1. sodium iron bromide Na2FeBr4 in Cmmm, No. 65, Te substitutional on Br (TeBr) (4-fold site), 1 in 16: hybrid DFT (HSE06) (remark: doubtful: this method may have relaxed the cell to another structure than the given one) theoretical widest gap near the Fermi level 1.807 eV, theoretical gap between filled and empty levels 1.807 eV, largest spin moment on one atom 3.847 μB
2. Pb7S5Se2 in P-1, neutral Pb interstitial, 28-atom cell: hybrid DFT (HSE06) (remark: doubtful) theoretical widest gap near the Fermi level 0.347 eV
3. Hf3PtS4Se4 in Cm, No. 8: B3LYP theoretical widest gap near the Fermi level 1.720 eV, theoretical gap between filled and empty levels 1.720 eV
4. BaH5O3Br in P4/nmm, Te substituting for Br, 1 in 4: DD-RSH-CAM theoretical widest gap near the Fermi level 3.254 eV, theoretical gap between filled and empty levels 2.568 eV, net spin moment of the cell 1 μB, largest spin moment on one atom 0.748 μB